Calculated properties

O₄WZr (space group P1̄) by r2SCAN+rVV10 => formation energy per atom -2.86 eV atom⁻¹